First-principles data

| formula | space group | functional | energy of formation [eV/atom] |
|---|---|---|---|
| tetragonal Na2SrSiTe4 | I-42m | r2SCAN meta-GGA | -0.97 |
| orthorhombic ReTiV2S8 | Pmm2 | vdW-DF2 | -0.98 |
| monoclinic ordered HgS0.75Te0.125Se0.125 | Pm | DFT-LDA | -0.24 |
| monoclinic Bi2Ge2O7 | C2/m | MACE-MPA-0 (machine-learned potential) | -1.66 |